{"compound": "amorphous SiO2 surface with 4.1 OH groups per nm²", "system": "band of the antisymmetric C-H stretch of CH3 bonded to O (6 modes per cell) at the reacting site before the step O-H* + O-Hf(OMe)3* → (O)2Hf(OMe)2* + MeOH (earlier: Hf(OMe)4 monomer binds at O-H and loses OMe as MeOH), 1.5 nm² cell", "method": "rev-vdW-DF2", "remark": "not checked against measurements; one small patch, and a learned potential made the glass", "IR intensity per cell from the dynamic dipole normal to the surface [km/mol]": 24}